Ba2ZnSn [Fm-3m, no. 225] / r2SCAN / real part of the dielectric constant at a wavelength of 633 nm: 0.02 / imaginary part of the dielectric function at 633 nm: 23
Cu5Zn6 [Immm, no. 71] / r2SCAN / real part of the dielectric constant at a wavelength of 633 nm: -18 / imaginary part of the dielectric function at 633 nm: 5.4
Ca2Au3ZnGe4 [P-4m2, no. 115] / r2SCAN / real part of the dielectric constant at a wavelength of 633 nm: 2.5 / imaginary part of the dielectric function at 633 nm: 13
Zr4C2Sb [Cmcm, no. 63] / r2SCAN / real part of the dielectric constant at a wavelength of 633 nm: 2.4 / imaginary part of the dielectric function at 633 nm: 14
CaAuCdIn [Cmc2_1, no. 36] / r2SCAN / real part of the dielectric constant at a wavelength of 633 nm: -0.66 / imaginary part of the dielectric function at 633 nm: 19
Sr4RhCu3 [Pmm2, no. 25] / r2SCAN / real part of the dielectric constant at a wavelength of 633 nm: -3.2 / imaginary part of the dielectric function at 633 nm: 12
SrLa3Al8 [P3m1, no. 156] / r2SCAN / real part of the dielectric constant at a wavelength of 633 nm: -3.9 / imaginary part of the dielectric function at 633 nm: 27
DyPd2Si2 [I4/mmm, no. 139] / r2SCAN / real part of the dielectric constant at a wavelength of 633 nm: -5.6 / imaginary part of the dielectric function at 633 nm: 12
Sr3Pd8In [R3m, no. 160] / r2SCAN / real part of the dielectric constant at a wavelength of 633 nm: -6.5 / imaginary part of the dielectric function at 633 nm: 18
La3Cd2As6 [C2/m, no. 12] / r2SCAN / real part of the dielectric constant at a wavelength of 633 nm: 9.7 / imaginary part of the dielectric function at 633 nm: 8.5
Sr2Ni3CuGe4 [P-4m2] / r2SCAN / real part of the dielectric constant at a wavelength of 633 nm: -7.3 / imaginary part of the dielectric function at 633 nm: 9.8
LuHCl [R-3m] / r²SCAN+rVV10 / real part of the dielectric constant at a wavelength of 633 nm: 7.1 / imaginary part of the dielectric function at 633 nm: 4.0
YAu2Ge2 [I4/mmm, no. 139] / r2SCAN / real part of the dielectric constant at a wavelength of 633 nm: 3.0 / imaginary part of the dielectric function at 633 nm: 17
Cu2Au7Al2 [Immm, no. 71] / r2SCAN / real part of the dielectric constant at a wavelength of 633 nm: -13 / imaginary part of the dielectric function at 633 nm: 11
La2BiSb4 [P-4m2, no. 115] / r²SCAN+rVV10 / real part of the dielectric constant at a wavelength of 633 nm: 5.0 / imaginary part of the dielectric function at 633 nm: 16
Sc5Zn4Al [P4/mmm] / r2SCAN / real part of the dielectric constant at a wavelength of 633 nm: 0.18 / imaginary part of the dielectric function at 633 nm: 21
La4Ga2Sn5 [P2/m, no. 10] / r2SCAN / real part of the dielectric constant at a wavelength of 633 nm: -0.03 / imaginary part of the dielectric function at 633 nm: 19
ScHf2AuN [P4/mmm, no. 123] / r2SCAN / real part of the dielectric constant at a wavelength of 633 nm: 12 / imaginary part of the dielectric function at 633 nm: 17
Pd3Pt2Zn [Cmmm, no. 65] / r2SCAN / real part of the dielectric constant at a wavelength of 633 nm: -17 / imaginary part of the dielectric function at 633 nm: 19
Sc2RhSi3 [P63/mmc] / r2SCAN / real part of the dielectric constant at a wavelength of 633 nm: 3.2 / imaginary part of the dielectric function at 633 nm: 26
In3Bi2 [C2/c, no. 15] / r²SCAN+rVV10 / real part of the dielectric constant at a wavelength of 633 nm: -13 / imaginary part of the dielectric function at 633 nm: 32
SrCa2Cu [Cmcm] / r2SCAN / real part of the dielectric constant at a wavelength of 633 nm: -9.9 / imaginary part of the dielectric function at 633 nm: 6.2
Pd8SbP2 [C2/m, no. 12] / r2SCAN / real part of the dielectric constant at a wavelength of 633 nm: -6.2 / imaginary part of the dielectric function at 633 nm: 17
InGa4Sn [P6/mmm] / r2SCAN / real part of the dielectric constant at a wavelength of 633 nm: -21 / imaginary part of the dielectric function at 633 nm: 35